DFT results

Mo<sub>2</sub>NiCo (P4/mmm), with the lattice vectors of Mo<sub>2</sub>RhCo by MACE-MPA-0 (machine-learned potential) -> VRH shear modulus G 78.94 GPa, polycrystalline Young's modulus (Hill) 205.1 GPa, C<sub>11</sub> 253.0 GPa, C<sub>12</sub> 158.0 GPa, C<sub>13</sub> 116.1 GPa, C<sub>33</sub> 247.3 GPa